Computed values

| Formula | Symmetry | System | Theory | Result | experimental value |
|---|---|---|---|---|---|
| RhCo₄Ti₃ | R3̄m | - | r2SCAN meta-GGA | elastic constant C33 331.3 GPa; elastic constant C44 56.66 GPa; Poisson's ratio (Hill average) 0.367; longitudinal speed of sound in a polycrystal 6.041 km/s; transverse speed of sound in a polycrystal 2.772 km/s; elastic Debye temperature 401.1 K | - |
| HfFeSi | P4/nmm | - | HISS | elastic constant C33 262.1 GPa; elastic constant C44 77.44 GPa; Poisson's ratio (Hill average) 0.227; longitudinal speed of sound in a polycrystal 5.555 km/s; transverse speed of sound in a polycrystal 3.302 km/s; elastic Debye temperature 442.8 K | - |
| 4H-Ge | P6₃/mmc | - | r2SCAN meta-GGA | elastic constant C33 178.5 GPa; elastic constant C44 46.64 GPa; Poisson's ratio (Hill average) 0.211; Vickers hardness (empirical estimate) 8.260 GPa; longitudinal speed of sound in a polycrystal 5.317 km/s; transverse speed of sound in a polycrystal 3.219 km/s | Ge (Fd-3m): Poisson's ratio 0.28, longitudinal speed of sound 5.18 km/s (293 K); Ge (cubic, Fd-3m): transverse speed of sound 3.2 km/s; Ge (diamond, Fd-3m): Knoop hardness 800 kgf/mm² (298 K) |
| TiSrH₄ | R3̄m | - | HISS | elastic constant C33 194.0 GPa; elastic constant C44 58.27 GPa; Poisson's ratio (Hill average) 0.249; longitudinal speed of sound in a polycrystal 6.100 km/s; transverse speed of sound in a polycrystal 3.528 km/s; elastic Debye temperature 533.0 K | - |
| MoCrNb₄B₄ | P4/m | constrained to the Nb₄CrCuB₄ lattice | HSE06 hybrid DFT | elastic constant C33 563.9 GPa; elastic constant C44 246.6 GPa; Poisson's ratio (Hill average) 0.220; longitudinal speed of sound in a polycrystal 8.625 km/s; transverse speed of sound in a polycrystal 5.165 km/s; elastic Debye temperature 757.8 K | - |
| SnIn₂BaO₆ | R3̄ | - | DFT (PBEsol) | elastic constant C33 124.5 GPa; elastic constant C44 23.69 GPa; Poisson's ratio (Hill average) 0.297; longitudinal speed of sound in a polycrystal 5.022 km/s; transverse speed of sound in a polycrystal 2.700 km/s; elastic Debye temperature 351.4 K | - |
| LaNaCs₂F₆ | I4/m | constrained to the Rb₂NaLaF₆ lattice | DFT (PBEsol) | elastic constant C33 63.01 GPa; elastic constant C44 12.03 GPa; Poisson's ratio (Hill average) 0.339; longitudinal speed of sound in a polycrystal 3.719 km/s; transverse speed of sound in a polycrystal 1.835 km/s; elastic Debye temperature 231.8 K | - |
| TiB | I4₁/amd | - | DFT (PBEsol) | elastic constant C33 453.5 GPa; elastic constant C44 194.8 GPa; Poisson's ratio (Hill average) 0.151; longitudinal speed of sound in a polycrystal 10.17 km/s; transverse speed of sound in a polycrystal 6.518 km/s; elastic Debye temperature 977.7 K | TiB (Pnma): Debye temperature 662 K (calorimetric, traces of TiB2, low-temperature specific heat) |
| Cu2AgSb | P4/mmm | - | DFT (PBEsol) | elastic constant C33 151.6 GPa; elastic constant C44 30.84 GPa; Poisson's ratio (Hill average) 0.383; longitudinal speed of sound in a polycrystal 4.079 km/s; transverse speed of sound in a polycrystal 1.775 km/s; elastic Debye temperature 238.5 K | - |
| Re₅Ta₄Ti | P4/mmm | - | DFT (PBEsol) | elastic constant C33 494.5 GPa; elastic constant C44 121.7 GPa; Poisson's ratio (Hill average) 0.296; longitudinal speed of sound in a polycrystal 5.102 km/s; transverse speed of sound in a polycrystal 2.745 km/s; elastic Debye temperature 364.2 K | - |
| Al₃CuP₂Te₂ | P4̄m2 | - | HSE06 hybrid DFT | elastic constant C33 99.02 GPa; elastic constant C44 42.52 GPa; Poisson's ratio (Hill average) 0.286; longitudinal speed of sound in a polycrystal 5.383 km/s; transverse speed of sound in a polycrystal 2.948 km/s; elastic Debye temperature 340.2 K | - |
| Ba2Ni2Pd2Sb3 | I-4m2 | on the lattice of Ba2Pt2Pd2Sb3 | r2SCAN meta-GGA | elastic constant C33 92.56 GPa; elastic constant C44 28.83 GPa; Poisson's ratio (Hill average) 0.290; longitudinal speed of sound in a polycrystal 3.655 km/s; transverse speed of sound in a polycrystal 1.986 km/s; elastic Debye temperature 223.8 K | - |